{"compound": "added Ga atom in a-Si₂N₂O", "system": "mean over cells' lowest sites", "method": "r²SCAN+rVV10 on r²SCAN geometries", "remark": "not checked against measurements; a learned potential made the glass; the guest binds to a flaw of the glass in some cells; an electronic state is unsure", "transition level above valence band (+1/0) [eV]": 2.16}
{"compound": "perovskite SrTiO₃ with 1 Ti replaced by Ga and 1 O by F in a supercell of 4 formula units", "system": "lowest arrangement found, stress-free, space group Pm", "method": "DD-PBE0 on r²SCAN+rVV10 geometries", "remark": "not checked against measurements", "theoretical band gap [eV]": 3.6}
{"compound": "amorphous Si3N4 with 4.3 F and 4.3 NH per nm²", "system": "band of the N-H stretch of NH bonded to two Si (3 modes per cell), 1.2 nm² cell", "method": "PBEsol", "remark": "not checked against measurements; one small patch, and a learned potential made the glass", "infrared intensity (per cell, field normal to the surface) [km/mol]": 53}
{"compound": "non-crystalline InGaZnO₄", "system": "O atom (neighbours Zn at 2.04 Å (which has 4 O), In at 2.08 Å (5 O), Zn at 2.09 Å (4 O), In at 2.11 Å (5 O); 2.75 Å from the defect) at an O vacancy (charge 0; the missing O was bonded to 2 In and 1 Zn; nearest metals Zn at 1.7 Å, In at 1.8 Å, In at 2.2 Å, Zn at 2.7 Å and Zn at 3.1 Å)", "method": "LAK on r²SCAN geometries", "remark": "such values missed their lab check; a learned potential made the glass", "quadrupole coupling C_Q of ¹⁷O [MHz]": -2.16, "field-gradient asymmetry η": 0.41}
{"compound": "gallium(III) nitride (GaN)", "system": "Ta-for-Ga substitution (Ta_Ga), net spin 0 μB at charge +2 and 1 μB at charge +1", "method": "r2SCAN", "remark": "one charge would lose its carrier to a band; from an extrapolated curve; such barriers missed their lab check, and real ones can be far lower", "classical capture barrier from the configuration-coordinate curves (electron capture at charge +2) [eV]": 0.19, "Marcus capture barrier (electron capture at charge +2) [eV]": 0.20, "Marcus capture barrier (hole capture at charge +1) [eV]": 1.54}
{"compound": "gas-phase reaction SiMe3(NEt2) + NH3 → SiMe3(NH2) + HNEt2", "method": "CCSD(T)//PBE0-D3(BJ)", "remark": "not checked against measurements", "reaction enthalpy at 298 K [kJ/mol]": -1.3}
{"compound": "gas-phase reaction HI → H + I", "method": "a collision-limit estimate on PBE0-D3(BJ) with Lindemann falloff", "remark": "not checked against measurements", "log10 of an upper bound on the rate constant in s⁻¹ (300 °C, in 100 Pa of N2)": -18.9}
{"compound": "unsupported 6-cation-layer slab model of the brookite TiO₂ (100) surface", "system": "indexed on a 9.2 × 5.4 × 5.1 Å cell, bare", "method": "r²SCAN+rVV10", "remark": "not checked against measurements", "mean cation Bader charge in cation layer 1 (counted from the surface, mean of both faces) [e]": 2.24, "mean cation Bader charge in cation layer 2 (counted from the surface, mean of both faces) [e]": 2.35, "mean cation Bader charge in cation layer 3 (counted from the surface, mean of both faces) [e]": 2.35}
{"compound": "atomic O on the hydroxylated monoclinic HfO₂(001) surface carrying 7.6 bridging OH groups per nm²", "system": "coverage 0.95 per nm²", "method": "r²SCAN+rVV10", "net Bader charge on the adsorbate [e]": -0.62, "vacuum level shift on adsorption [eV]": 0.12, "magnitude of the adsorbate's Hirshfeld spin moment [μB]": 0.00}
{"compound": "reaction Al(C2H5)* → Al* + C2H5* on Al-terminated Al3Ta(110)", "method": "rev-vdW-DF2", "Al-C distance in the transition state (breaking bond) [Å]": 2.16, "magnitude of the transition state's imaginary frequency (rigid slab) [cm-1]": 74, "net Bader charge on the adsorbate in the transition state [e]": -0.31, "zero-point correction to the forward barrier [eV]": -0.04}
{"compound": "Cl substituting for one Mo atom at a depth of 2.5 Å in Mo(111)", "method": "r²SCAN+rVV10 on rescaled rev-vdW-DF2 geometries", "remark": "the same calculation in rev-vdW-DF2 missed its lab check on pure metals", "substitution energy (Cl taken from gaseous HCl minus ½ H2, Mo returned to solid Mo) [eV]": 4.43, "segregation energy (from the like site 5.2 Å deep, negative if this site is favored) [eV]": 0.05}
{"compound": "the reaction CH3C(C)C(CH)CH3* → CH3C(C)CCH3* + CH* on Ru/Si-terminated CsCl-type RuSi(110)", "method": "RPBE//rev-vdW-DF2", "activation barrier from the adsorbed reactant [eV]": 1.24}
{"compound": "bilayer of α-In2Se3 (fourfold side down) on α-In2Se3 (fourfold side up) in AcBbA AbBcA stacking", "system": "under a vertical pressure of 8 GPa, sites lettered from the bottom, anions in capitals", "method": "LDA", "remark": "not checked against measurements; a layer's own planes slip at some shifts, so it may keep its form only by symmetry; the stacking is a saddle in r2SCAN+rVV10 once the layers' own planes may shear", "energy (enthalpy) relative to AcBbA BcCaB stacking [meV per unit cell]": 635.53, "interlayer spacing between the facing atomic planes [Å]": 3.112}
{"compound": "Ru", "space_group": "P63/mmc", "system": "Nb on Ru's site at the coherent twin boundary on (10-12)", "method": "r2SCAN", "Bader charge of Nb (on the tighter site in the fault plane) [e]": 1.27, "distance from Nb to its nearest atom (on the tighter site in the fault plane) [Å]": 2.549, "Bader charge of Nb (far from the fault) [e]": 1.32, "distance from Nb to its nearest atom (far from the fault) [Å]": 2.67, "relaxation volume (far from the fault) [Å³]": 3.9}
{"compound": "CHCH(CH)O_ads on iridium (211)", "method": "rev-vdW-DF2", "net Bader charge on the adsorbate [e]": -0.73, "work function change on adsorption (one adsorbate per 1.09 nm²) [eV]": -0.20, "highest harmonic wavenumber of the adsorbate [cm-1]": 2961}
{"compound": "Rh(111) (clean surface)", "system": "C atom (bonded to H, N and C, and to Rh of the surface; one of 2 alike) of intact adsorbed pyridine, coverage 1.01 per nm²", "method": "r²SCAN ΔSCF on r²SCAN+rVV10 geometries", "remark": "not checked against measurements", "core-level C 1s binding-energy shift (relative to C bonded to H, N and C in gaseous pyridine, after adding the adsorbate-free surface's work function) [eV]": -1.39, "initial-state part of the C 1s shift (relative to C bonded to H, N and C in gaseous pyridine, after adding the adsorbate-free surface's work function) [eV]": 1.58, "final-state (screening) part of the C 1s shift (relative to C bonded to H, N and C in gaseous pyridine, after adding the adsorbate-free surface's work function) [eV]": -2.97}
{"compound": "aqueous cleavage of the Sb-O bond of Sb(OH)2-OSb(OH)2 (a cluster model of the native oxide of a III-V compound of Sb) by H2O2 (keeping its O-O bond)", "system": "3 further explicit waters, etchant at 1 mol/L, associative path", "method": "ωB97M-V/SMD//B3LYP-D4", "remark": "this method missed its lab check", "gas-phase electronic part of the Gibbs energy barrier at 25 °C [kJ/mol]": -77.5, "continuum solvation part of the Gibbs energy barrier at 25 °C [kJ/mol]": 91.3, "zero-point part of the Gibbs energy barrier at 25 °C [kJ/mol]": 0.3, "thermal enthalpy part of the Gibbs energy barrier at 25 °C [kJ/mol]": -5.5, "entropic (-TΔS) part of the Gibbs energy barrier at 25 °C [kJ/mol]": 67.1}
{"compound": "CH3OH adsorbed on Al/Rh-terminated RhAl(110)", "method": "rev-vdW-DF2", "remark": "this method missed its lab check", "adsorption energy (negative if bound) [eV]": -0.70, "formation energy (against CH4(g), H2O(g) and H2(g)) [eV]": 0.47}
{"compound": "cubic diamond (carbon)", "system": "B–Si defect pair (B_C–Si_C), in its lowest form at each charge", "method": "DD-r²SCAN", "lowest principal value of the elastic dipole (positive if it expands the crystal) (charge 0) [eV]": 22.9, "middle principal value of the elastic dipole (positive if it expands the crystal) (charge 0) [eV]": 34.0, "highest principal value of the elastic dipole (positive if it expands the crystal) (charge 0) [eV]": 34.0}
{"compound": "Pca2₁ HfO₂ with 6.25% Ce on the cation sites", "system": "(111) film at +2% biaxial strain, one quasi-random Hf30Ce2O64 cell, single domain, axis 1 the long one and 3 along the polarization as counted from fluorite", "method": "LDA", "remark": "not checked against measurements", "elastic constant C44 [GPa]": 86, "elastic constant C55 [GPa]": 78, "elastic constant C66 [GPa]": 119}
{"compound": "amorphous Ta₂O₅ film surface with an areal OH density of 4.7/nm²", "system": "reaction O-H* + Ru(PhEt)(Et-chd) → O-Ru(Et-chd)(PhEt·H)* (Ru(PhEt)(Et-chd) = (1-ethyl-1,4-cyclohexadiene)(ethylbenzene)ruthenium), 1.27 nm² cell, gas at 10 Pa", "method": "transition-state theory on optB88-vdW//r²SCAN+rVV10", "remark": "r2SCAN+rVV10 missed its lab check on sticking probabilities; a lower path may exist; one patch of a glass that a learned potential made; the slab has a lower form; with estimated vibrations", "log10 of the rate constant of the reaction from the adsorbed state in s⁻¹ (250 °C)": 2.9}
{"compound": "gaseous IrFCl2", "system": "name: dichlorofluoroiridium", "method": "binary-encounter-Bethe (BEB) theory on Hartree-Fock orbitals with an ωB97M-V threshold", "remark": "not checked against measurements; Hartree-Fock's electronic state may differ from DFT's", "total electron-impact ionization cross section at 100 eV [Å²]": 11.0, "total electron-impact ionization cross section at 200 eV [Å²]": 9.14, "total electron-impact ionization cross section at 500 eV [Å²]": 5.56, "total electron-impact ionization cross section at 1000 eV [Å²]": 3.42}
{"compound": "densified a-SiO₂", "system": "one Cl2 molecule", "method": "r²SCAN on r²SCAN+rVV10 geometries", "remark": "not checked against measurements; the glass is a bond-switching model; for the intact gas, which may also react with the glass; in some cells a lower path may be missing", "barrier to permeation (highest point of the easiest path through the glass, relative to the free gas, median over 5 cells) [eV]": 3.79, "barrier to diffusion (highest point of the easiest path through the glass, relative to the lowest site, median over 5 cells) [eV]": 3.02}
{"compound": "pseudomorphic Mo film on the bare cubic TaN(100) surface", "system": "2 monolayers", "method": "r²SCAN+rVV10", "remark": "includes a change of the substrate itself; a soft, vacancy-free slab, unlike the real crystal; the slab's layers can slide, which moves energies by 0.2 eV", "work function [eV]": 4.01, "shortest distance from the first layer to substrate N [Å]": 2.19, "Bader charge per atom of the first layer [e]": 0.06, "magnitude of the top layer's Hirshfeld spin moment per atom [μB]": 0.00, "top layer's d-band centre relative to the Fermi level [eV]": 0.03}
{"compound": "gas-phase electron-impact dissociative ionization RuF₂(CO)₄ + e⁻ → CO⁺ + RuF₂(CO)₃ + 2e⁻", "method": "B2GP-PLYP-D3(BJ)//ωB97X-D3(BJ)", "remark": "not checked against measurements", "thermochemical threshold energy at 0 K [eV]": 15.05}
{"compound": "La₂RhSi₃", "space_group": "P6/mmm", "system": "r2SCAN structure", "method": "r²SCAN+SOC", "ballistic conductance per area (across the (0001) plane) [×10¹⁵ S/m²]": 0.260, "ballistic conductance per area (across the (10-10) plane) [×10¹⁵ S/m²]": 0.210, "ballistic conductance per area (across the (11-20) plane) [×10¹⁵ S/m²]": 0.214, "ballistic conductance per area (across the (10-11) plane) [×10¹⁵ S/m²]": 0.259}
{"compound": "MgCp2 adsorbed on AlN(0001), with NH2 on three in four of the top Al atoms and NH3 on the rest", "system": "coverage 1.00 per nm², intact", "method": "RPBE-D3//r²SCAN+rVV10", "remark": "not checked against measurements; the slab has an unscreened polarization field", "adsorption energy (negative if bound) [eV]": -0.56}
{"compound": "gaseous SiEt(NMe2)3", "system": "name: tris(dimethylamino)(ethyl)silane", "method": "ωB97M-V without VV10//ωB97X-D3(BJ)", "remark": "not checked against measurements", "mean static electronic polarizability [Å³]": 22.2}
{"compound": "rutile stannic oxide", "space_group": "P4₂/mnm", "system": "missing Sn atom (V_Sn), charge -1, spin 1/2, about C1 symmetry, nucleus: Sn with 6 O at 1.92 to 2.25 Å, 3.0 Å from the atom with the most spin", "method": "PBEsol on HSE06 geometries", "remark": "the state is in doubt", "net spin on the atom (in its Voronoi cell) [electrons]": -0.002}
{"compound": "amorphous sp² network of BN", "system": "one Kr atom, at one cell's lowest site, centred 3.19 Å from the nearest atom of the undisturbed glass, closest contact Kr to B 3.19 Å", "method": "rev-vdW-DF2 on r²SCAN+rVV10 geometries", "remark": "not checked against measurements; the glass is a bond-switching model", "solution energy (from the free gas, negative if bound) [eV]": -0.40}
{"compound": "Si–N bond-breaking reaction between HF₂⁻ and a cluster mimicking silicon nitride (Si(NH₂)₃-NH₂) under aqueous conditions", "system": "3 further explicit waters, etchant at 1 mol/L, associative path", "method": "ωB97M-V/C-PCM//B3LYP-D4", "remark": "this method missed its lab check; ωB97M-V's Si-N barriers are far below those from measured etch rates", "Gibbs energy barrier at 25 °C (largest rise from the reactants or any minimum reached first) [kJ/mol]": 51.1, "log10 of the Eyring rate per bond in s⁻¹ (25 °C, 1 mol/L of etchant)": 3.8}
{"compound": "gaseous ZnEtF", "system": "name: ethylfluorozinc", "method": "B2GP-PLYP-D3(BJ)//ωB97X-D3(BJ)", "vertical ionization energy [eV]": 10.54}